With DFT (r2SCAN), we obtain for the (001) surface of Au2Ti (I4/mmm) (t_film = 16.9 Å) (remark: doubtful) a work function of 5.08 eV.